Computed values

Ru4CuAl5 (space group #123), (101) slab, film thickness 11.8 Å / HSE / workfunction 3.70 eV
Sc4Pd2Al (space group #166), (0001) slab, film thickness 14.7 Å / rev-vdW-DF2 / workfunction 2.92 eV